Calculated properties

We ran HSE06 on a substitutional tin dopant paired with carbon in an interstitial position in Si (μ_tot(q = 0) = 0 μB, μ_tot(q = -1) = 1 μB) and found that its generalized coordinate change ΔQ, charge states 0/-1 is 1.37 amu^½ Å and its largest atomic displacement between the 0 and -1 charge states is 0.12 angstrom.